| Crystal | System | Theory | Remark | ¹⁷O NMR quadrupolar coupling parameter C_Q [MHz] | EFG asymmetry parameter η |
|---|---|---|---|---|---|
| a-InGaZnO4 (cooling rate 3 K/ps) | O atom (bonded to 2 In and 1 Ga; 3.98 Å from the defect) at an O vacancy (charge +2; the missing O was bonded to 2 Ga and 1 Zn; nearest metals Ga at 1.9 Å, Zn at 1.9 Å, Ga at 2.0 Å, Zn at 3.2 Å and Zn at 3.3 Å) | DFT-r2SCAN | such values missed their lab check; a learned potential made the glass | 4.64 | 0.77 |